Calculated properties

With r2SCAN on r2SCAN+rVV10 geometries, we obtain for an S atom (bonded to C and Si of the surface) of reacted atomic S (turned into CH3S (with CH3 from the slab, on Si)) on (101) surface of α-cristobalite SiO₂ bearing 2.4 trimethylsiloxy and 2.4 OH groups per square nanometer (adsorbate coverage of 0.61 per nm²) (remark: one of several forms of this termination; other products may be lower) a Bader charge of S (ground state) of -0.73 e, a Bader charge of S (with the core hole, counting its charge) of -0.37 e and an adsorbate's gain of Bader electrons with the core hole (which overstates the charge transfer) of 0.64. Calculations on an O atom (of a hydroxyl; neighbours Ga at 1.91 Å (which has 4 O), Zn at 2.03 Å (4 O), Zn at 2.12 Å (4 O); H at 1.027 Å; 1.03 Å from the defect) at interstitial H (charge -1; as a hydroxyl; nearest metals Zn at 2.5 Å, Ga at 2.5 Å, Zn at 2.5 Å, Ga at 2.6 Å and Ga at 3.0 Å) in amorphous GaZnO_x (Ga/Zn = 1/1) with LAK on r2SCAN geometries (remark: such values missed their lab check; a learned potential made the glass; metals trap two of the electrons; includes a lasting rearrangement of the glass) yield a quadrupole coupling C_Q of ¹⁷O of -4.10 MHz and a field-gradient asymmetry η of 0.32.